DFT results

HSE06 run on O vacancy with added 2 H near the interface of HfO2 on Si(001), 0.3 Å into the amorphous HfO2 from interface 1, the upper (001) face of Si against HfO2 (remark: one site in one model; the defect moves or rebonds away from this site; a nearby site is lower; not checked against measurements) finished: binding energy (positive if bound) relative to 2 separate atoms of interstitial H 6.9 Å into the amorphous HfO2 (Fermi level at the CBM of Si) = 0.98 eV